When Rb$_2$TeBr$_6$ (rubidium hexabromotellurate(IV)) in I4/m, #87 is calculated with DFT-PBEsol, the average ε$_∞$ is 4.202, the long-wavelength refractive index n$_∞$ averaged over polarisation directions is 2.050 and the optical anisotropy Δn (n$_e$ − n$_o$) is -0.014.
When AlNi$_2$Mo in P4/mmm, #123 is calculated with DFT-PBEsol (remark: without LO-TO splitting), the highest phonon wavenumber at q = 0 (without LO–TO splitting) is 329 cm-1.
We ran PET-MAD-S 1.6 (machine-learned potential) on BiLaK$_2$Te$_4$ in P2/m, #10 and found that its average volume per atom is 38.0 Å³/atom.
When Zn$_4$Mg$_2$Se$_4$STe in P1, #1 is calculated with DFT-PBEsol (remark: without LO-TO splitting), the highest phonon wavenumber at q = 0 (without LO–TO splitting) is 336 cm-1.
When AlTi$_5$ in Cmmm, #65 is calculated with HISS, the density of electronic states g(E) within roughly 0.2 eV on either side of the Fermi level is 0.776 states/eV per atom.
When Ti6IrBi in Pm-3 (+0.5% biaxial strain in the (001) plane) is calculated with DFT-r2SCAN, the frequency of the lowest Γ-point optical mode (negative values denote imaginary frequencies) is 94.69 cm-1.
When NiAl$_3$ (nickel trialuminide) in C2/m, #12 (-1% uniaxial strain parallel to [100]) is calculated with DFT-HSE06 (remark: doubtful: it relaxed to a cell whose proportions differ from the given one's by over 8%), the frequency of the lowest Γ-point optical mode (negative values denote imaginary frequencies) is 124.7 cm-1.
When In$_2$Pt$_3$Zr$_2$ in R$\bar{3}$m, #166 is calculated with BEEF-vdW, the ΔE$_f$ is -0.69 eV/atom.